Computed values

Q: What does r²SCAN ΔSCF give for a Mg$_{\mathrm{Ti}}$-v$_{\mathrm{O}}$ pair in anatase titania (charge 0, atom: Mg with 5 O at 1.96 to 2.01 Å, part of the defect) (remark: such values missed their lab check, which had only other elements; the frozen core may make Mg's shifts 10 to 20% too large)?
A: The Mg 2p core-level binding energy shift relative to substitutional Mg on the Ti site in charge state -2 is 0.44 eV, the initial-state term of ΔE$_B$(Mg 2p) (reference: Mg on the Ti site, defect charge -2) is 0.42 eV and the core-hole screening contribution to the Mg 2p binding-energy shift with respect to substitutional Mg_Ti with charge -2 is 0.02 eV.

Task: estimate the HSE06 ΔSCF on r²SCAN geometries result for a Mg$_{\mathrm{Zn}}$-Mg$_{\mathrm{Zn}}$ pair in wurtzite zinc(II) oxide (P6$_3$mc) (charge 0, atom: Mg with 4 O at 1.96 Å, part of the defect) (remark: such values missed their lab check, which had only other elements; the frozen core may make Mg's shifts 10 to 20% too large).
Answer: Mg 2p core-level binding energy shift relative to substitutional Mg on the Zn site in charge state 0 0.01 eV

Q: What does PBEsol ΔSCF on r²SCAN geometries give for C on O's site in MgO (Fm-3m) (charge +4, atom: Mg with 5 O at 1.94 to 2.17 Å and 1 C at 2.14 Å, 2.1 Å from the defect) (remark: such values missed their lab check, which had only other elements; the frozen core may make Mg's shifts 10 to 20% too large)?
A: The Mg 2p binding energy shift with respect to the pristine bulk is 1.80 eV.

Q: What does PBEsol ΔSCF on r²SCAN geometries give for a Mg$_{\mathrm{Zn}}$-F$_{\mathrm{i}}$ pair in indium gallium zinc oxide (P2/m) (Ga and Zn ordered in rows, charge -1, atom: Mg with 1 F at 1.91 Å and 5 O at 2.01 to 2.21 Å, part of the defect) (remark: such values missed their lab check, which had only other elements; the frozen core may make Mg's shifts 10 to 20% too large)?
A: The Mg 2p core-level binding energy shift relative to substitutional Mg on the Zn site in charge state 0 is -0.40 eV.

Task: estimate the PBEsol ΔSCF on r²SCAN geometries result for Mg on Zr's site next to interstitial H in monoclinic ZrO2 (P21/c) (charge -1, atom: Mg with 7 O at 2.07 to 2.54 Å and 1 H at 2.11 Å, part of the defect) (remark: such values missed their lab check, which had only other elements; the frozen core may make Mg's shifts 10 to 20% too large).
Answer: Mg 2p core-level binding energy shift relative to substitutional Mg on the Zr site in charge state -2 0.27 eV

Q: What does PBEsol ΔSCF on r²SCAN geometries give for a Mg$_{\mathrm{Si}}$-Mg$_{\mathrm{Si}}$ pair in alpha-quartz silicon dioxide (P3$_2$21) (charge -2, atom: Mg with 4 O at 1.85 to 2.03 Å, part of the defect) (remark: such values missed their lab check, which had only other elements; the frozen core may make Mg's shifts 10 to 20% too large)?
A: The Mg 2p core-level binding energy shift relative to substitutional Mg on the Si site in charge state -2 is 1.23 eV.

Task: estimate the r²SCAN ΔSCF result for a F$_{\mathrm{O}}$-Mg$_{\mathrm{Hf}}$ pair in monoclinic hafnium dioxide (P2$_1$/c) (charge -1, on the O site with 3 Hf at 2.04 to 2.14 Å, atom: Mg with 6 O at 2.01 to 2.48 Å and 1 F at 2.19 Å, part of the defect) (remark: such values missed their lab check, which had only other elements; the frozen core may make Mg's shifts 10 to 20% too large).
Answer: Mg 2p core-level binding energy shift relative to substitutional Mg on the Hf site in charge state -2 0.49 eV, initial-state term of ΔE$_B$(Mg 2p) (reference: Mg on the Hf site, defect charge -2) 0.44 eV and core-hole screening contribution to the Mg 2p binding-energy shift with respect to substitutional Mg_Hf with charge -2 0.05 eV

Q: What does HSE06 ΔSCF on r²SCAN geometries give for a F$_{\mathrm{O}}$-Mg$_{\mathrm{In}}$ pair in bixbyite indium sesquioxide (Ia-3) (charge 0, on the In site with 6 O at 2.18 Å, atom: Mg with 5 O at 2.06 to 2.14 Å and 1 F at 2.17 Å, part of the defect) (remark: such values missed their lab check, which had only other elements; the frozen core may make Mg's shifts 10 to 20% too large)?
A: The Mg 2p core-level binding energy shift relative to substitutional Mg on the In site in charge state -1 is 0.54 eV.